When gaseous MnCl(CO)3⁻ (doublet, anion of: tricarbonylchloromanganese) is calculated with ωB97X-D3(BJ), the d(Mn–Cl) is 2.243 Å, the shortest Mn–C bond length (central atom to ligand) is 1.769 Å, the center-to-ligand d_max(Mn–C) is 1.798 Å, the smallest C–Mn–C bond angle is 89 degrees, the maximum bond angle θ(C-Mn-C) is 100 degrees and the smallest angle subtended at manganese by its carbon and chlorine neighbours is 117 degrees.